Simulation summary

Within r2SCAN, Ba8RhPt2Zn in P2/m is found to have a mean Bader basin volume V_Bader of Ba of 42.2 Å³, a mean Bader basin volume V_Bader of Rh of 47.5 Å³, a mean Bader basin volume V_Bader of Pt of 49.1 Å³ and a mean Bader basin volume V_Bader of Zn of 57.9 Å³.

BaAg3As2 in C2/m was studied in r2SCAN, where its R(450 nm) equals 44 %, its R(550 nm) equals 43 %, its R(633 nm) equals 40 % and its R(650 nm) equals 39 %.

Sc5Pd2As in I4/mcm was studied in r2SCAN, where its free-carrier plasma energy without interband screening equals 2.10 eV, its smallest principal Drude plasma energy ħω_p equals 1.93 eV, its lowest volume plasmon energy Ep equals 13.07 eV, its LSPR quality factor −ε′/ε″ (λ = 633 nm) equals 0.35, its solar absorptance of an opaque sample equals 46 % and its daylight transmittance of a 10 nm film equals 42 %.

Within r2SCAN+U, KNpF6 in P-31c is found to have a potassium electric field gradient (Vzz) of -2.16 ×10²¹ V/m², a K quadrupolar asymmetry parameter ηQ of 0.00, a modulus of the potassium nuclear quadrupole coupling e²Qq/h of 3.15 MHz, a highest nuclear quadrupole resonance frequency of potassium of 1.57 MHz, a fluorine electric field gradient (Vzz) of 5.33 ×10²¹ V/m² and a F quadrupolar asymmetry parameter ηQ of 0.25.

Ca2MnRh2 in C2/c was studied in r2SCAN, where its calcium electric field gradient (Vzz) equals 2.85 ×10²¹ V/m², its Ca quadrupolar asymmetry parameter ηQ equals 0.72, its modulus of the calcium nuclear quadrupole coupling e²Qq/h equals 2.81 MHz, its highest nuclear quadrupole resonance frequency of calcium equals 0.569 MHz, its manganese electric field gradient (Vzz) equals -4.86 ×10²¹ V/m² and its Mn quadrupolar asymmetry parameter ηQ equals 0.54.

MnFeOTe in P2_1/m was studied in r2SCAN, where its oxygen electric field gradient (Vzz) equals -3.68 ×10²¹ V/m², its O quadrupolar asymmetry parameter ηQ equals 0.58, its modulus of the oxygen nuclear quadrupole coupling e²Qq/h equals 2.28 MHz, its highest nuclear quadrupole resonance frequency of oxygen equals 0.645 MHz, its tellurium electric field gradient (Vzz) equals -18.3 ×10²¹ V/m² and its Te quadrupolar asymmetry parameter ηQ equals 0.60.

Ho2SiO4Se in Pbcm was studied in r2SCAN, where its hole effective mass along the b axis equals 0.32 mₑ, its hole effective mass along the c axis equals 19 mₑ and its hole effective mass along the a axis equals 19 mₑ.

Zr4FeRh in P4/mcc was studied in r2SCAN, where its Fermi-level density of states equals 0.90 per eV per atom.

RbK2AcI6 in R3 was studied in r2SCAN+rVV10, where its atomic volume equals 50.6 Å^3/atom.

Within r2SCAN+rVV10, TlHCl4 in C2/c is found to have a nearest-neighbour bond length d(H–Cl) of 1.56 Å and a nearest-neighbour bond length d(Tl–Cl) of 2.57 Å.

Within r2SCAN, Sr2InSi2 in P4/mbm is found to have an atomic volume of 26.5 Å^3/atom.

Ti3Rh2Cu in Cmmm was studied in r2SCAN (remark: metallic, and in good metals electrons carry most of the heat), where its B/G equals 3.99, its longitudinal elastic wave velocity (vl) equals 5.61 km/s, its transverse sound velocity equals 2.43 km/s, its mean sound speed equals 2.75 km/s, its Debye temp. equals 335 K and its κ_min equals 0.98 W/mK.

TiTaMo in Cmcm was studied in r2SCAN, where its free-carrier plasma energy without interband screening equals 5.08 eV, its smallest principal Drude plasma energy ħω_p equals 3.78 eV, its lowest volume plasmon energy Ep equals 14.42 eV, its LSPR quality factor −ε′/ε″ (λ = 633 nm) equals 0.27, its solar absorptance of an opaque sample equals 36 % and its daylight transmittance of a 10 nm film equals 22 %.

LuFe5P3 in Pnma was studied in r2SCAN, where its mean Bader basin volume V_Bader of Lu equals 13.1 Å³, its mean Bader basin volume V_Bader of Fe equals 10.8 Å³ and its mean Bader basin volume V_Bader of P equals 16.5 Å³.

Within r2SCAN, IrPt2Ga8 in C2/m is found to have a formation energy of -0.41 eV/atom.

Zr4W2C3P3 in C2/c was studied in r2SCAN, where its tungsten electric field gradient (Vzz) equals 5.14 ×10²¹ V/m² and its W quadrupolar asymmetry parameter ηQ equals 0.43.